Calculated properties

wurtzite ZnO, As_{O}, M_tot = 1 μ_B at q = 0, M_tot = 0 μ_B at q = -1 | HSE (remark: such barriers missed their lab check, and real ones can be far lower) | classical capture barrier from the configuration-coordinate curves (electron capture at charge 0): 0.00 eV | Marcus capture barrier (electron capture at charge 0): 0.00 eV | Marcus capture barrier (hole capture at charge -1): 0.73 eV
capacitor stack at 0 V (film: wurtzite Al0.86Sc0.14N (0001), both electrodes: N-terminated WN (0001)), thickness 8 cation layers, zigzag-chain ordering of the minority cation, WN in the NiAs structure strained to the film's in-plane lattice, single domain, abrupt interfaces | r²SCAN+rVV10 (remark: not checked against measurements) | lower principal strain of the electrode to fit the film (positive if tensile): -1.3 % | higher principal strain of the electrode to fit the film (positive if tensile): -1.0 %
β-Si3N4(0001) surface with 6.0 NH2/nm² and 6.0 NH/nm², reaction N-SiH(NMe2)2* + NH3 + NH3 → N-SiH(NH2)(NMe2)* + HNMe2 + NH3 (co-reactant's ligand exchange; following N-H* + SiH(NMe2)3 → N-SiH(NMe2)2* + HNMe2; the grafted Si is bonded to one NH of the surface), periodic cell with a 1.50 nm² cross section | RPBE//r²SCAN+rVV10 (remark: not checked against measurements) | co-adsorption energy of both molecules before reaction (negative if bound): 0.00 eV | reaction energy (from the separated reactants to the separated products): -0.07 eV | reaction energy (from the separated reactants to the separated products, at the best site found): -0.31 eV | reaction energy (from the separated reactants to the adsorbed products, before desorption): 0.00 eV | desorption energy of both gaseous products: -0.07 eV
α-cristobalite SiO2(101) with 4.9 single silanols per nm², etch step (*CH2)SiF3 + HF(g) + NH3(g) → *CH3 + NH3(g) + SiF4(g) (HF breaking the last Si-C back bond, with NH3 as the proton's relay), 1.63 nm² cell | RPBE//r²SCAN+rVV10 (remark: r2SCAN+rVV10 missed its lab check on barriers; a barrierless path may exist; a higher saddle may lie on the way; the saddle covers only a later part of the step; the saddle covers only part of the step) | reverse barrier (from the adsorbed products): 1.72 eV
In-Ga-Zn oxide (amorphous, 1:1:4 metal atomic ratio), O atom (of those within 4 Å) whose 1s level changes most at an O vacancy (charge 0) | r²SCAN with half a core hole (remark: such values missed their lab check; a learned potential made the glass; some sites may ionize in a larger cell; some sites include a lasting rearrangement of the glass) | shift of the centroid of the O K-edge absorption (relative to the same atom without the defect, mean over the 3 sites where it's bonded to 1 In, 1 Ga and 2 Zn): -0.20 eV | shift of the centroid of the O K-edge absorption (relative to the same atom without the defect, mean over the 5 sites where it's bonded to 4 Zn): -0.24 eV
monoclinic HfO2 (space group P2_1/c), N_{O}-Zr_{Hf}, charge -1, on the O site with 4 Hf at 2.14 to 2.25 Å, atom: Zr with 6 O at 2.06 to 2.28 Å and 1 N at 2.17 Å, part of the defect | HSE06 ΔSCF on r²SCAN geometries (remark: such values missed their lab check, which had only other elements) | core-level Zr 3d binding-energy shift (relative to Zr on Hf's site at charge 0): -0.72 eV
amorphous In-Zn oxide (In:Zn = 5:1), In atom (neighbours O at 2.01, 2.03, 2.24 and 2.43 Å; nearest metal In at 2.99 Å; 3.12 Å from the defect) with the most spin in its sphere at an O vacancy holding one H (charge 0; as H on metal; the missing O was bonded to 3 In; nearest metals In at 2.1 Å, In at 2.1 Å, In at 2.2 Å, In at 3.1 Å and Zn at 3.5 Å) | HSE06 on r²SCAN geometries (remark: a learned potential made the glass; the structure isn't a minimum in HSE06; it may ionize in a larger cell; this form is never the stable one in HSE06) | net s spin on the atom (in its PAW sphere): 0.106 electrons | net p spin on the atom (in its PAW sphere): 0.084 electrons | net d spin on the atom (in its PAW sphere): 0.006 electrons
amorphous gallium-zinc oxide (1:2 Ga:Zn), mean spectrum of 8 random O atoms, non-defective cell, melt-quench realization 7, spectrum broadened by 1 eV, photon energies calibrated using the experimental ZnO peak | r²SCAN with a full core hole (remark: such values missed their lab check; a learned potential made the glass) | onset of the O K-edge absorption (where the cross-section reaches 0.25 Mb): 532.40 eV | centroid of the O K-edge absorption (over 528 to 548 eV): 538.69 eV | peak energy of the O K-edge absorption (the only peak): 534.9 eV
the reaction cyclo[CH(SiH2)CHCHCHCH]* → cyclo[CH(SiH)CHCHCHCH]* + H* on Si-terminated Mo5Si3(110) | rev-vdW-DF2 (remark: not checked against measurements) | reaction energy (each species adsorbed separately): -0.05 eV
monoclinic ZrO2 (space group P2_1/c), Ir_{Zr}, charge 0, spin 1/2, about C1 symmetry, nucleus: Ir with 6 O at 1.94 to 2.12 Å, part of the defect and with the most spin | DD-PBE0 on HSE06 geometries (remark: transition-metal guests' couplings missed their lab check; much of the isotropic part may be the PAW potential's error; the PAW potential made test molecules' isotropic parts too large; the orbital term is left out, and may be large; the isotropic part lacks core polarization) | isotropic ¹⁹³Ir hyperfine coupling a: -60.6 MHz
HfN (space group Fm-3m), free-standing 1.12 nm thick (110) film, 7 atomic layers, 300 K, current along [1-10] | r²SCAN (remark: not checked against measurements; magnetic here, unlike the bulk, perhaps spuriously) | ballistic conductance per width (Fermi level shifted by -0.2 eV): 11.5 G₀/nm | ballistic conductance per width (Fermi level shifted by -0.1 eV): 11.8 G₀/nm | ballistic conductance per width (Fermi level shifted by +0.1 eV): 11.1 G₀/nm | ballistic conductance per width (Fermi level shifted by +0.2 eV): 11.1 G₀/nm
wurtzite AlN, S_{N}-V_{N}, charge +1, spin 1/2, about C1 symmetry, nucleus: Al with 2 N at 1.87 to 1.88 Å and 1 S at 2.27 Å, with the most spin | DD-PBE0 on HSE06 geometries (remark: the isotropic part lacks core polarization) | isotropic ²⁷Al hyperfine coupling a: 287 MHz | axial ²⁷Al hyperfine coupling b (A∥ = a + 2b): 22.4 MHz
bare (100)-oriented copper surface, ordered monolayer of C6H6O (R-OH → RO* + ½ H2, R = phenyl), molecules packed at 3.94 per nm², 2 to a cell | rev-vdW-DF2 (remark: this kind of calculation missed its lab check) | monolayer thickness (from the uncoated surface's top atom to the molecules', not counting H): 4.5 Å
a-Ga2O3, Ga atom (neighbours O at 1.84, 1.86, 1.86, 1.94 and 2.10 Å; nearest metal Ga at 2.87 Å; 4.7 Å from the defect) at an O vacancy with one H 2.9 Å away (charge 0; as H on metal; the missing O was bonded to 3 Ga; the metals nearest to the vacant site are Ga at 1.4 Å, Ga at 1.8 Å, Ga at 2.6 Å, Ga at 3.4 Å and Ga at 3.5 Å) | HSE06 on r²SCAN geometries (remark: a learned potential made the glass; this form is never the stable one in HSE06) | net s spin on the atom (in its PAW sphere): 0.003 electrons | net p spin on the atom (in its PAW sphere): 0.004 electrons | net d spin on the atom (in its PAW sphere): 0.001 electrons
entrance-channel complex of the gas-phase MoO2F2 + SiCl3 → MoO2F + SiCl3F abstraction, multiplicity = 2 | ωB97X-D3(BJ) | entropy at 298 K and 1 bar relative to the separated reactants: -157.9 J/(mol K) | Mo-Si distance (additional bond between the two reactants): 2.81 Å | Mo-Si Mayer bond order (additional bond between the two reactants): 0.41 | total Hirshfeld charge on the first reactant's atoms: -0.16 e | net spin population on the first reactant's atoms: 0.41
gaseous H2SO4, name: sulfuric acid | G0W0@ωB97X-D3(BJ)//ωB97X-D3(BJ) (remark: not checked against measurements) | binding energy of occupied level 9 (counted from the highest, with levels of like energy grouped): 21.1 eV | binding energy of occupied level 10 (counted from the highest, with levels of like energy grouped): 23.0 eV | binding energy of occupied level 11 (counted from the highest, with levels of like energy grouped): 32.5 eV | binding energy of occupied level 12 (counted from the highest, with levels of like energy grouped): 33.2 eV | binding energy of occupied level 13 (counted from the highest, with levels of like energy grouped): 34.0 eV | binding energy of occupied level 14 (counted from the highest, with levels of like energy grouped): 37.0 eV
gas-phase dissociative ionization e⁻ + Hf(iPr)(NMe2)3 → Hf(NMe2)3⁺ + iPr + 2 e⁻ | PBE0-D3(BJ)//ωB97X-D3(BJ) (remark: not checked against measurements) | thermochemical threshold energy at 0 K: 8.14 eV
gaseous GaMe(OAc), name: (acetato)(methyl)gallium | binary-encounter-Bethe (BEB) theory on G0W0 levels//ωB97X-D3(BJ) (remark: not checked against measurements) | electron energy at the peak of the ionization cross section: 82 eV
initially bare Mo(100), then modified (added F: 7.6 per nm²), recoil ejection of MoF from the surface, kick along the outward normal to the group MoF as a whole with ligands that it shared with its neighbours, which has 8 Mo-Mo and 1 F-Mo bonds to the surface and whose Mo lies 1.60 Å below the highest atom, 0.79 nm² cell at 0 K, one trajectory after a recoil of 7.767 eV | r²SCAN molecular dynamics | magnetic moment within the MoF's atomic spheres (at 174.03 fs): 3.95 μB | magnetic moment within the MoF's atomic spheres (at 219.8 fs): 3.96 μB
hafnon (HfSiO4), Ti_{Hf}-V_{O}, charge +1, spin 1/2, about Cs symmetry, nucleus: Si with 4 O at 1.62 to 1.63 Å, 3.46 Å from the atom with the most spin | r²SCAN on HSE06 geometries (remark: the isotropic part lacks core polarization) | isotropic ²⁹Si hyperfine coupling a: -6.64 MHz | axial ²⁹Si hyperfine coupling b (A∥ = a + 2b): -0.70 MHz
electron ionization of gaseous WOCl4(OH2) with neutral loss of WOCl4 to leave H2O⁺ and 2 free electrons | CCSD(T)//ωB97X-D3(BJ) (remark: not checked against measurements; some of this molecule's thresholds have a large triples correction) | thermochemical threshold energy at 0 K: 13.15 eV
amorphous indium-zinc oxide (2:1 In:Zn), Zn atom (neighbours O at 1.93, 1.99, 1.99 and 2.06 Å; nearest metal Zn at 2.92 Å; 2.44 Å from the defect) at interstitial H (charge +1; as a hydroxyl; nearest metals Zn at 2.4 Å, Zn at 2.6 Å, In at 2.7 Å, In at 2.9 Å and In at 2.9 Å) | HSE06 ΔSCF on r²SCAN geometries (remark: not checked against measurements; a learned potential made the glass; without the cell's charged background, about 0.2 eV higher per unit of positive charge) | core-level Zn 2p binding-energy shift (relative to its element's mean in the defect-free film): 0.78 eV
aqueous-phase attack of the H2PO4⁻ ion that cleaves the Si–N bond of Si(NH2)(OH)2-N(SiH3)2 (a cluster representing silicon nitride), 3 additional explicit H₂O, etchant at 1 mol L⁻¹, associative reaction path | LC-ωPBE-D3(BJ)/SMD//B3LYP-D4 (remark: this method missed its lab check) | Gibbs energy of the reactant complex relative to the separated reactants (25 °C): 5.3 kJ/mol | Gibbs energy of the first transition state relative to the separated reactants (Si-O forms, 25 °C): 22.0 kJ/mol | Gibbs energy of the first intermediate relative to the separated reactants (adduct, 25 °C): -21.2 kJ/mol | Gibbs energy of the second transition state relative to the separated reactants (H transfer, 25 °C): 11.3 kJ/mol | Gibbs energy of the second intermediate relative to the separated reactants (adduct, 25 °C): 10.2 kJ/mol | Gibbs energy of the third transition state relative to the separated reactants (Si-N breaks, 25 °C): 20.5 kJ/mol
amorphous As2Se3, one CO2 molecule, at one cell's bottleneck, in a ring of 9 As and 8 Se atoms, centred 2.72 Å from the nearest atom of the undisturbed glass, closest contact O to As 2.80 Å, at the transition state | r²SCAN+rVV10 (remark: a learned potential made the glass; a lower path may be missing) | Bader charge of the molecule: -0.11 e | longest bond length in the molecule: 1.171 Å | largest displacement of an atom of the glass: 0.99 Å | strain energy of the glass: 0.54 eV